DFT results

- tetragonal Ru2Al3 (I4/mmm, no. 139), Al_Ru–V_Ru defect complex: r2SCAN + transition-state theory with r2SCAN vibrations (remark: this method missed its lab check on diffusion in compounds; uses lower magnetic states in which it wasn't relaxed) lg D of the defect itself, ⊥ c, 300 °C, D in cm² s⁻¹ -25.6
- the reaction SiHBr2* → SiHBr* + Br* on Si-terminated NbSi2(10-12): rev-vdW-DF2 (remark: not checked against measurements) energy change of the surface reaction, each species adsorbed on its own -0.78 eV
- additional N atom in a-WSi2, in one cell, at the most stable site, with nearby atoms Si 1.78, Si 1.80, Si 1.81, W 2.24 Å away: r2SCAN meta-GGA (remark: a learned potential made the glass) N net atomic charge (Bader partitioning) -2.24 e, rough estimate of the partial volume of nitrogen 6.8 Å3, max. displacement u_max of the host atoms (reached by Si) 0.54 Å
- amorphous oxide of In and Ga in the atomic ratio 3:1, In atom (neighbours O at 2.13, 2.16, 2.17, 2.19 and 2.34 Å; H at 1.89 Å; nearest metal Ga at 3.24 Å; 1.89 Å from the defect) at interstitial H (charge -1; as H on metal; nearest metals In at 1.9 Å, In at 2.0 Å, Ga at 2.8 Å, Ga at 3.2 Å and In at 3.4 Å): r2SCAN ΔSCF (remark: not checked against measurements; a learned potential made the glass; usually not the lowest form at this charge; without the cell's charged background, about 0.2 eV higher per unit of positive charge) E_B(In 3d) − ⟨E_B(In 3d, defect-free film)⟩ -0.52 eV
- hydrogen transfer from adsorbed CH3CHCH2 to the Si-terminated (10-11) surface of hexagonal MoSi2 to form adsorbed CH3CHCH: optB88-vdW//rev-vdW-DF2 (remark: not checked against measurements) energy change of the surface reaction, each species adsorbed on its own 0.09 eV
- bulk InP (F-43m) in which 3.12% of the phosphorus sites are occupied by carbon (impurity density 6.1×10²⁰ cm⁻³), periodic array of neutral dopants, at the undoped r2SCAN+rVV10 lattice, no spin-orbit coupling: TASK on r2SCAN geometries (remark: the same calculation in HSE06 missed its lab check) calculated band gap change of the undoped host at the same hole concentration in a jellium background 0.015 eV, blue shift of the absorption edge of the undoped host at the same hole concentration in jellium 0.343 eV, optical mass m_opt with the acceptors replaced by host atoms and jellium at the same hole count 0.500 m0, unscreened plasmon energy of the undoped host at matched hole density in a homogeneous neutralizing background 1.30 eV
- amorphous Ga2O3, Ga atom (bonded to 4 O; 3.38 Å from the defect) at an O vacancy holding one H (charge +1; as H on metal; the missing O was bonded to 3 Ga; nearest metals Ga at 1.7 Å, Ga at 1.9 Å, Ga at 2.5 Å, Ga at 3.1 Å and Ga at 3.5 Å): LAK on r2SCAN geometries (remark: such values missed their lab check; a learned potential made the glass; the sign means little, as η is near 1) ⁷¹Ga quadrupolar coupling constant C_Q -11.7 MHz
- bare WC(0001), ending in W, reaction Hf(NMe2)4 → C8H23HfN4* + H* (by C-H scission; Hf(NMe2)4 = tetrakis(dimethylamido)hafnium), 0.88 nm² cell: RPBE//r2SCAN+rVV10 (remark: not checked against measurements) reaction energy from the separated reactants to the adsorbed products -1.42 eV